With r²SCAN+U, we obtain for rhombohedral Ba2Ni3O8 [R-3m] an energy of formation of -1.4 eV per atom. With r²SCAN+rVV10, we obtain for monoclinic barium hexaselenohypodiphosphate [P2_1/c] an energy of formation of -1.2 eV per atom. With r²SCAN+U, we obtain for monoclinic Ac2CoMnO6 [C2/m] an energy of formation of -2.9 eV per atom. With r²SCAN, we obtain for Al2GeO5 [C2/c] an energy of formation of -2.7 eV per atom. Calculations on tetragonal ordered Mg0.5Zn0.5Po [P-4m2] with r²SCAN yield an energy of formation of -0.5 eV per atom. With HSE06+D3, we obtain for tetragonal RbLa2I5 [I4/mcm] an energy of formation of -1.6 eV per atom. With r²SCAN+rVV10, we obtain for costibite cobalt antimony sulfide [Pmn2_1] an energy of formation of -0.4 eV per atom. Calculations on Li3CrI4Br2 [C2] with r²SCAN+rVV10 yield an energy of formation of -1.2 eV per atom. Calculations on trigonal strontium metatantalate [P-31m] with r²SCAN yield an energy of formation of -3.3 eV per atom. Calculations on chalcopyrite AgFeSe2 [I-42d] with HSE yield an energy of formation of -0.4 eV per atom. With r²SCAN, we obtain for tetragonal CoPtBe2 [I4/mmm] an energy of formation of -0.5 eV per atom. With r²SCAN, we obtain for KBa2Al2F11 [I4/mmm] an energy of formation of -3.9 eV per atom. Calculations on monoclinic Ag3F2 [C2/m] with r²SCAN yield an energy of formation of -1.0 eV per atom. Calculations on RbAuO [I4/mmm] with HSE yield an energy of formation of -0.8 eV per atom. With r²SCAN, we obtain for LaY3 [Pm-3m] an energy of formation of 0.1 eV per atom. Calculations on monoclinic ZnNi3CoO4(PO4) [Cm] with r²SCAN yield an energy of formation of -1.5 eV per atom. With r²SCAN, we obtain for tetragonal Mo2CoB2 [P4/mbm] an energy of formation of -0.4 eV per atom. Calculations on monoclinic LiBeH3 [P2_1] with r²SCAN yield an energy of formation of -0.3 eV per atom. Calculations on cubic HfIr2Zn [Fm-3m] with r²SCAN yield an energy of formation of -0.8 eV per atom. Calculations on KTiCl3 [P63/mmc] with r²SCAN yield an energy of formation of -2.0 eV per atom. Calculations on cubic Ba2MgCoO6 [Fm-3m] with r²SCAN yield an energy of formation of -2.1 eV per atom. Calculations on hexagonal FeReN2 [P6_3/mmc] with r²SCAN yield an energy of formation of 0.0 eV per atom. With r²SCAN+rVV10, we obtain for tetragonal CsCuHg2Te3 [P4_2/mmc] an energy of formation of -0.4 eV per atom. Calculations on Bi2MgS4 [R-3m] with HSE06+D3 yield an energy of formation of -0.7 eV per atom. With r²SCAN, we obtain for orthorhombic distrontium iridium tetroxide [Cmce] an energy of formation of -2.2 eV per atom. Calculations on βII-lithium iron silicate with r²SCAN yield an energy of formation of -2.4 eV per atom. Calculations on trigonal Sc5Be6Si6 [P-31m] with GGA-PBE yield an energy of formation of -0.4 eV per atom. Calculations on tetragonal FeBe3 [I4/mmm] with r²SCAN yield an energy of formation of -0.1 eV per atom. With r²SCAN, we obtain for VMoPd6 [P63/mmc] an energy of formation of -0.1 eV per atom. Calculations on tetragonal CaPd2AuBi [P4/nmm] with r²SCAN yield an energy of formation of -0.5 eV per atom. Calculations on hexagonal Sc3Ir3Si2B [P-62m] with r²SCAN yield an energy of formation of -1.0 eV per atom. Calculations on cubic Cs2GdYCl6 [Fm-3m] with r²SCAN yield an energy of formation of -2.3 eV per atom.